Formula & Space group & Case & Method & Remark & Result \\
\hline
wurtzite GaN with Be on 8.33% of the cation sites and O on 8.33% of the anion sites & - & stress-free, one quasi-random Ga44Be4N44O4 cell & r2SCAN+rVV10 & - & mean Z*⊥(Ga), perpendicular to c 2.63 e; mean c-axis Born effective charge of Ga 2.76 e; mean Z*⊥(Be), perpendicular to c 1.88 e; mean c-axis Born effective charge of Be 2.00 e; mean Z*⊥(N), perpendicular to c -2.57 e; mean c-axis Born effective charge of N -2.70 e \\
the reaction Ru(acac)2(CO)2* → Ru(CH3C(O)CHC(CH2)O)(acac)(CO)2* + H* on Ru(0001) precovered with 12.6 Si per nm² & - & 1.59 nm² cell, acac: acetylacetonate & r2SCAN+rVV10//rev-vdW-DF2 & the same calculation in rev-vdW-DF2 missed its lab check on clean surfaces' barriers; the layer has a lower arrangement that the search missed; the barrier may be far too high, as the path may not begin at the reactant's lowest pose; the surface itself rearranges; the layer rearranges into a lower form than its reference; the search may have missed a lower arrangement of the layer; only an estimate, as no saddle converged & saddle-point energy with respect to the gaseous reactant -0.53 eV \\
pristine (0001) facet of α-phase Al2O3 & - & surface Al atom (bonded to 3 O, and to O of the adsorbate; 0.4 Å above the adsorbate-free surface's top heavy atom) beside reacted CF3COOH (split into C2F3O2 (on Al) and H (on O)), coverage = 0.73/nm2 & r2SCAN ΔSCF on r2SCAN+rVV10 geometries & its lab check passed, but had no case like this; other products may be lower & binding energy offset of the aluminum 2p3/2 photoemission peak from the substrate's own peak -0.17 eV; initial-state contribution to the Al 2p3/2 core-level shift relative to the substrate peak -0.62 eV; Al 2p3/2 core-level shift from the substrate line (final-state part only) 0.45 eV \\
Al & Fm-3m, no. 225 & N hopping between interstitial positions, P_N2 = 1 bar, hypothetical dilute solution with compound formation suppressed & PBEsol + harmonic transition-state theory on rescaled r2SCAN geometries and vibrations & the same calculation in r2SCAN missed its lab check on diffusivities; beyond the dilute limit, so only a formal value & base-10 logarithm of the permeability in atoms per meter per second at 100 °C 17.9; base-10 logarithm of the permeability in atoms per meter per second at 400 °C 18.2; base-10 logarithm of the permeability in atoms per meter per second at 800 °C 18.5 \\
rutile TiO2 & - & (101) film strained 25% of the way to the lattice of RuO2, space group P21/c, the ideal rutile cell's axes, single domain at 0 K and fixed strain & r2SCAN+rVV10 with PBEsol's Born charges and ε∞ & this method missed its lab check; undoped rutile TiO2 comes out much too soft & effective dielectric constant perpendicular to the film plane over a ±1 MV/cm field range 265; out-of-plane induced polarization at 1 MV/cm 23.39 μC/cm2; out-of-plane energy storage density at 1 MV/cm 10.12 J/cm³ \\
S⁻ + Y channel in DEA to gaseous YS & - & - & B2GP-PLYP-D3(BJ)//ωB97X-D3(BJ) & not checked against measurements; an atom's spin-orbit lowering may be too small & 0 K thermochemical threshold energy 3.42 eV \\
amorphous multicomponent oxide with In, Ga and Zn cations in a mole ratio of 4:2:3 & - & Zn atom (bonded to 4 O; 3.03 Å from the defect) at an O vacancy holding one H (charge +1; as H on metal; the missing O was bonded to 1 In, 1 Ga and 1 Zn; nearest metals Ga at 1.9 Å, Zn at 2.3 Å, In at 2.6 Å, Zn at 3.0 Å and In at 3.5 Å) & HSE06 on r2SCAN geometries & such values missed their lab check; a learned potential made the glass & C_Q(⁶⁷Zn) 51.6 MHz \\
amorphous SiO2 with 4.1 OH per nm² & - & band of the antisymmetric deformation of SiH3 bonded to O (2 modes per cell) at the reacting site before the step O-H* + O-SiH3* → (O)2SiH2* + H2 (earlier: SiH3(NiPr2) binds at O-H and loses NiPr2 as HNiPr2), 1.5 nm² cell & r2SCAN+rVV10 & not checked against measurements; one small patch, and a learned potential made the glass & IR intensity per cell from the dynamic dipole normal to the surface 12 km/mol \\
Mg replacing one Rh atom at a depth of 0.8 Å in Si-terminated RhSi(011) (MnP structure) & - & axis convention b < a < c, Mg relaxes away from the substitutional site & BEEF-vdW on rescaled rev-vdW-DF2 geometries & the same calculation in rev-vdW-DF2 missed its lab check on pure metals & E_f(Mg_Rh) with respect to solid Mg and Rh 1.34 eV; E_seg (vs. equivalent site 3.3 Å deep, negative when this site is preferred) -0.41 eV \\
ferroelectric orthorhombic HfO2 & - & point defect C_O, charge +3, spin 1/2, on the O site with 4 Hf at a mean 2.18 Å, about C1 symmetry, nucleus: O with 1 C at 1.39 Å and 3 Hf at 2.15 to 2.44 Å, 1.39 Å from the atom with the most spin & HSE06 & the electron may be partly the host's own & ¹⁷O HFC principal value Aii (lowest in magnitude) 4.77 MHz; ¹⁷O HFC principal value Aii (second largest in magnitude) 6.18 MHz; ¹⁷O HFC principal value Aii (greatest in magnitude) -42.7 MHz; core-polarization contribution to the ¹⁷O isotropic hyperfine coupling constant 11.6 MHz \\
rock-salt TaC & - & point defect Cl_C & r2SCAN & not checked against measurements & principal value of the isotropic elastic dipole tensor, P (positive = expansive) 25.3 eV \\
pristine Cu(111) & - & methoxo(methyl)bis(methylcyclopentadienyl)hafnium adsorbed on a full inhibitor layer of butylphosphonic acid (bound by BuPO3H2 → PC4H10O3* + ½ H2; 5.4 per nm²), surface cell area 1.48 nm² & r2SCAN+rVV10 & - & smallest adsorbate–inhibitor H–H separation 2.26 Å; elevation of the precursor's Hf above the highest non-hydrogen atom of the undisturbed layer 4.1 Å; Bader charge of the adsorbate 0.00 e \\
one Ti atom adsorbed on 2% biaxially tensile-strained free-standing pristine monolayer h-BN & - & activated state for permeation through the membrane & r2SCAN+rVV10 & - & sheet distortion energy (E_dist) 12.54 eV \\
proton dissociation step [ScF(H2O)5]^2+ <=> [ScF(OH)(H2O)4]^+ + H^+ in water & - & - & ωB97M-V/SMD//B3LYP-D4 with 12 explicit outer waters plus a DLPNO-CCSD(T) correction found without them & the same calculation in ωB97M-V/SMD missed its lab check; the method's mean absolute error on like measurements is 1.9 log units & pKa value at 25 °C 2.5 \\
clean w-ZnO(10-10) & - & reaction SiMe3(NMe2) → SiMe3* + NMe2* (dissociative adsorption), 1.34 nm² supercell & rev-vdW-DF2//r2SCAN+rVV10 & r2SCAN+rVV10 missed its lab check on barriers; a structure isn't fully relaxed; charge probably enters the slab's conduction band, so it's sensitive to the k-mesh and method & Ea,rev 0.49 eV \\
isolated Ca⁰–Zn⁰ atom pair & - & for the lowest-energy unrestricted determinant found & scalar-relativistic r2SCAN & - & spin-squared expectation value ⟨S²⟩ at 0.5 Å 2.02; spin-squared expectation value ⟨S²⟩ at 0.6 Å 2.01; spin-squared expectation value ⟨S²⟩ at 0.7 Å 2.01; spin-squared expectation value ⟨S²⟩ at 0.8 Å 2.01; spin-squared expectation value ⟨S²⟩ at 0.9 Å 2.01; spin-squared expectation value ⟨S²⟩ at 1 Å 2.01 \\
CoSi & P213 & Re on Co's site & RPBE + defect scattering theory & not checked against measurements; only the initial slope, as a whole at.% may add far less; it's magnetic in only some functionals & dilute-limit defect resistivity per at.% 894 μΩ cm per at.% \\
regular Ga-O bond near the interface of amorphous Al2O3 on β-Ga2O3(-201) & - & 1.8 Å into the β-Ga2O3 from interface 1, total charge 0, reaction: Ga-O + H2 → Ga-H + H-O & r2SCAN+rVV10 & one path at one site in one model; an end point may not be fully relaxed; the products have a lower arrangement; not checked against measurements & EFS relative to neutral site + H2(g) 3.01 eV \\
TiI2 adsorbed on an aluminum-terminated γ-TiAl(110) slab & - & - & rev-vdW-DF2 & - & q_Bader(ads) -0.30 e; change in work function due to adsorption of one adsorbate per 1.37 nm² 0.18 eV; ω_max of the adsorbate (harmonic) 258 cm-1 \\
aqueous cleavage of the Ge-O bond of Ge(OH)3-OSiH3 (a cluster model of SiGe's oxide) by HF2⁻ with NH4⁺ & - & microsolvated by 3 additional H2O, c(preassociated etchant) = 1 mol/L, associative path & ωB97M-V/C-PCM//B3LYP-D4 & this method missed its lab check; the change with temperature is unreliable; the vibrations don't confirm a saddle & log10 of the pseudo-first-order Eyring rate constant per bond in s⁻¹ at 80 °C and 1 mol/L preassociated etchant 7.0 \\
otherwise clean Si0.5Ge0.5(001)-2×1 with its in-plane lattice constant fixed to that of Si (strain −2.0%) & - & reaction BH* → B* + H* (decomposition of an adsorbed fragment; the group's H moves to a surface Ge atom that is bonded to its site) bridging neighbouring atoms of two dimers in one row (Si and Si), 2.36 nm² supercell & HSE06-D3(BJ)//r2SCAN+rVV10 & r2SCAN+rVV10 missed its lab check on barriers; one random arrangement of the alloy; the reference surface relaxed to a lower form; the surface rearranged as it relaxed & activation energy 2.19 eV; Ea,rev 1.42 eV \\
2H-MoSe2 (P63/mmc) with Nb on 3.12% of the Mo sites (5.0×10²⁰ cm⁻³) & - & bulk layered crystal, periodic array of neutral dopants, at the undoped r2SCAN+rVV10 lattice, no spin-orbit coupling & TASK on r2SCAN+rVV10 geometries & not checked against measurements & EF depth below EV (undoped host in the RBA, same hole density p) 0.254 eV; N(EF) of the undoped host with rigid bands at the same hole concentration 3.1e+21 per eV per cm³ \\
H-terminated Si(100)-(2×1) (one H per dimer atom) & - & etch step (*O)(*Si)(*SiH)SiF + HF(g) → (*Si)(*SiH)SiF2···*OH (HF adding across the Si-O back bond; O inserted in one of its back bonds), cell area 1.18 nm² & transition-state theory on RPBE//r2SCAN+rVV10 & r2SCAN+rVV10 missed its lab check on barriers & log₁₀ of the barrier-crossing rate (s⁻¹ per free site) from the gas phase at 25 °C and 1 Torr -15.0; log₁₀ of the barrier-crossing rate (s⁻¹ per free site) from the gas phase at 250 °C and 1 Torr -7.4; log₁₀ of the barrier-crossing rate (s⁻¹ per free site) from the gas phase at 600 °C and 1 Torr -3.3 \\
α-In2Se3-type monolayer of In2Se3 in its polar form & - & the polar form is taken with its fourfold metal below and sixfold above, doped by two symmetric gates, carriers at 300 K, atoms held fixed & r2SCAN+rVV10 & not checked against measurements; rough if the carriers fill a light pocket & height of the Fermi level above the top of the valence band at 10×10¹³ holes per square centimeter -38 meV; height of the Fermi level above the top of the valence band at 3×10¹³ holes per square centimeter 11 meV; height of the Fermi level above the top of the valence band at 1×10¹³ holes per square centimeter 44 meV; Fermi energy minus conduction-band-edge energy for a 2D electron concentration of 1×10¹³ cm⁻² 102 meV; Fermi energy minus conduction-band-edge energy for a 2D electron concentration of 3×10¹³ cm⁻² 300 meV \\